At the DFT (r2SCAN) level, Na4LiPu3O12 (space group No. 229) shows a minimum plutonium–oxygen bond distance d_min of 1.88 Å, a minimum lithium–oxygen bond distance d_min of 2.29 Å and a minimum sodium–oxygen bond distance d_min of 2.94 Å.

According to DFT (r2SCAN), Zr6RuIr5 (space group No. 10) has an average atomic basin volume of zirconium from Bader analysis of 12.7 Å^3, an average atomic basin volume of ruthenium from Bader analysis of 20.6 Å^3 and an average atomic basin volume of iridium from Bader analysis of 23.2 Å^3.